Calculated properties

DFT (r2SCAN) run on Ni2AuCu in P4mm, (110)-oriented surface, 5.7 Å thin film (remark: doubtful: it includes the strain energy of another functional's geometry) finished: surface formation energy = 1.65 J/m²
PET-OMAD-S (machine-learned potential) run on In8Se in I4/mmm, (100)-oriented surface, 11.3 Å thin film finished: surface formation energy = 0.43 J/m²
hybrid DFT (HSE06) run on Ba4SbTe2Cl in I4/mmm, (100) surface, 3.4 Å film finished: surface formation energy = 0.34 J/m²
r²SCAN+SOC run on Ta5Sn in Cmmm, (010)-oriented surface, 13.7 Å thin film finished: surface formation energy = 3.14 J/m²